compound  system  functional  remark  work-function-corrected Nb 3d5/2 binding energy shift vs. Nb with 5 bonded Cl neighbours in NbCl5 vapour (Φ of the adsorbate-free surface added) [eV]  niobium 3d5/2 chemical shift (initial-state part, relative to niobium bonded to 5 Cl in NbCl5 vapour, after adding the work function of the surface without adsorbates) [eV]  final-state (FS) term of the Nb 3d5/2 CLS (ref. Nb bound to 5 Cl in NbCl5 gas, adsorbate-free surface WF added) [eV]
uncovered (111) face of iridium  Nb atom (bonded to 5 Cl, and to 3 Ir of the surface) of intact adsorbed NbCl5, coverage 0.98 per nm²  r2SCAN ΔSCF on r2SCAN+rVV10 geometries  not checked against measurements; less sure for a transition metal in a compound  -4.32  -1.11  -3.21